- TiCoNiZn [F-43m], (110) surface, slab thickness = 8.1 Å: r2SCAN+rVV10 calculated band gap 0.0 eV
- TiIrCoAl [P4mm], (110) surface, slab thickness = 8.5 Å: HSE03 calculated band gap 0.0 eV
- Y3GaSe2 [Immm], (010) surface, 11.5 Å film: HSEsol calculated band gap 0.0 eV
- PtS2Cl2 [C2/m], atomically thin sheet, number of layers: 1: TASK calculated band gap 0.9 eV
- BeCdO2 [I-42d], (110) surface, slab thickness = 8.2 Å: HSE03 calculated band gap 2.9 eV
- La3Al5SnO14 [P321]: GW (G₀W₀@r2SCAN) calculated band gap 6.4 eV
- Y2CuGa [Fm-3m], (110) surface, 12.3 Å film: GGA-PBEsol calculated band gap 0.0 eV
- Fe7Co [P4/mmm]: WC calculated band gap 0.0 eV
- CsPdBr3 [C2/c]: LDA (VWN) calculated band gap 0.9 eV
- La2PdAgGe2 [P-6m2]: HSE calculated band gap 0.0 eV
- MgRhPdZn [F-43m], (110) surface, slab thickness = 8.6 Å: HSE calculated band gap 0.0 eV
- Mg4La2PtAg [Amm2]: HSEsol calculated band gap 0.0 eV
- Sr2CuSi2O7 [P-421m]: GGA-PBEsol calculated band gap 0.2 eV
- AuTlS2 [P4/mbm], (100) surface, slab thickness = 7.4 Å: HSE calculated band gap 1.2 eV
- MgHfZn, (100) film, about 8 Å thick, with Ca for the outermost Mg: HSE12s calculated band gap 0.0 eV
- RbCaCl3 [I4/mcm], (100) surface, slab thickness = 11.0 Å: HSE calculated band gap 6.1 eV
- SnWMoS6 [Cm]: mBEEF calculated band gap 0.6 eV
- AgBS2 [P21], (001) surface, slab thickness = 14.2 Å: GGA-PBEsol calculated band gap 1.2 eV
- Ti4SnTe8 [F-43m], (001) surface, 11.2 Å film: PBEsol+DMFT calculated band gap 0.0 eV
- Ta2NbCo9 [R-3m]: HSEsol calculated band gap 0.0 eV
- Mg2RhAu [P4/mmm], (110) surface, 13.7 Å film: HISS+SOC calculated band gap 0.0 eV
- La2Sc3 [R-3m], (11-20) surface, 3.4 Å film: HSE calculated band gap 0.0 eV
- HgZn4SeTe4 [Cm], (010) surface, slab thickness = 4.3 Å: HSE calculated band gap 2.9 eV
- Au2In [I4/mcm], (101) surface, 11.4 Å film: HSE calculated band gap 0.0 eV
- TaMnTe2 [P21/c]: PBEsol+DMFT calculated band gap 0.0 eV
- Cs2ZnSnTe3Se [Cm]: HSE calculated band gap 1.9 eV
- K3F2Br [Immm], (010) surface, slab thickness = 13.1 Å: HSE calculated band gap 4.9 eV
- KNaPdAs2 [Cmcm]: r2SCAN0 calculated band gap 2.1 eV
- CsBH4, slab model of the (001) surface, around 14 Å in thickness, indices relative to the ordered structure's axes: HSE calculated band gap 6.6 eV
- BeAg2SnSe4 [I-4], (100) surface, slab thickness = 14.7 Å: SCAN+rVV10 calculated band gap 0.0 eV
- Sc2SbTe [R-3m], (11-20) surface, slab thickness = 6.2 Å: GGA-PBEsol calculated band gap 0.0 eV
- NbPd, (100) film, about 9 Å thick (on the ordered crystal's own axes): HSEsol calculated band gap 0.0 eV